DFT results

Ta5VC6 [C2/m], (1 0 0) face, 19.8 Å slab
functional: DFT (PBE)
remark: doubtful: it includes the strain energy of another functional's geometry
E_surf: 1.32 J m⁻²

LaScSi [I4/mmm], (100) surface, 4.3 Å film
functional: DFT (PBE)
E_surf: 0.99 J m⁻²

K2PdO2 [Immm], (0 1 0) face, 5.3 Å slab
functional: DFT (LDA)
remark: doubtful: it includes the strain energy of another functional's geometry
E_surf: 0.55 J m⁻²

TiIrSi2 [Pmc21], (0 1 0) face, 13.9 Å slab
functional: DFT (PBEsol)
E_surf: 1.82 J m⁻²

Ta2O5 [Pmmn], (010) surface, 19.7 Å film
functional: MACE-MPA-0 (machine-learned potential)
remark: doubtful
E_surf: 0.69 J m⁻²

rocksalt PbSe [Fm-3m], (0 0 1) face, 18.6 Å slab
functional: DFT (r2SCAN)
remark: doubtful: it includes the strain energy of another functional's geometry
E_surf: 0.22 J m⁻²

CuSi2P3 [P3m1], (11-20) face, 7.5 Å slab
functional: DFT (LDA)
remark: doubtful: it includes the strain energy of another functional's geometry
E_surf: 0.86 J m⁻²

MoB [I41/amd], (1 1 0) face, 4.4 Å slab
functional: PET-MAD-S 1.6 (machine-learned potential)
E_surf: 2.79 J m⁻²

MgHg2Te3 [I-4m2], (1 0 0) face, 6.9 Å slab
functional: DFT (PBEsol)
E_surf: 0.25 J m⁻²

Si3C [Pmn21], (1 0 0) face, 5.0 Å slab
functional: DFT (r2SCAN)
remark: doubtful: it includes the strain energy of another functional's geometry
E_surf: 1.45 J m⁻²

AuAg [R-3m], (11-20) face, 8.6 Å slab
functional: DFT (PBEsol)
E_surf: 1.22 J m⁻²

TaNb5N6 [P-62m], (10-10) face, 4.4 Å slab
functional: DFT (PBE)
E_surf: 2.87 J m⁻²

FeCo3 [Pmmm], (110) surface, 6.0 Å film
functional: DFT (PBEsol)
E_surf: 2.50 J m⁻²

MgSiP2 [Pna21], (010) surface, 8.1 Å film
functional: PET-OMAD-S (machine-learned potential)
E_surf: 0.77 J m⁻²

MgSnSTe [R3m], (11-20) face, 18.3 Å slab
functional: DFT (r2SCAN)
remark: doubtful: it includes the strain energy of another functional's geometry
E_surf: 0.29 J m⁻²

CsTlClI [P4mm], (1 1 0) face, 3.4 Å slab
functional: DFT (r2SCAN)
E_surf: 0.11 J m⁻²